First-principles data

LAK ΔSCF on r²SCAN geometries gives an added Al atom (bonded to 5 O at 1.79 to 2.06 Å; 3.3 Å into the monoclinic HfO2(010) from the electrode's outer plane) at Al on Hf's site (3.3 Å into the monoclinic HfO2(010) from the electrode's outer plane) in a stack of Mo(110)/m-HfO2(010)/Mo(110) (+5.6 O/nm²) (remark: atoms' shifts narrowly missed their lab check; one small model of the interface; atoms move off their sites; the oxide's binding energies are probably too high) a core-level Al 2p binding energy (from the Fermi level, calibrated to one measured line) of 74.82 eV.
r²SCAN ΔSCF gives an Al atom (bonded to 3 O at 1.75 to 1.86 Å and 1 N at 1.83 Å; bonded to the added N; 2.9 Å into the amorphous Al2O3 from the electrode's outer plane) at N on O's site (1.9 Å into the amorphous Al2O3 from the electrode's outer plane) in a stack of amorphous Al2O3 between TiN(001) electrodes with 5.2 more O per nm² (remark: atoms' shifts narrowly missed their lab check; one small model of the interface; the stack has a lower, rebuilt form; the oxide's binding energies are probably too high) a core-level Al 2p binding energy (from the Fermi level, calibrated to one measured line) of 73.58 eV.
PBEsol ΔSCF on r²SCAN geometries gives an added Al atom (bonded to 2 O at 1.71 to 1.84 Å and 2 N at 1.90 to 1.91 Å; 1.0 Å outside the electrode's outer plane) at Al on Ti's site (1.0 Å outside the electrode's outer plane) in a stack of MIM structure with a monoclinic ZrO2(010) dielectric, TiN(001) electrodes and 5.5 × 10¹⁴ cm⁻² of excess O (remark: atoms' shifts narrowly missed their lab check; one small model of the interface; atoms move off their sites; the oxide's binding energies are probably too high) a core-level Al 2p binding energy (from the Fermi level, calibrated to one measured line) of 73.80 eV.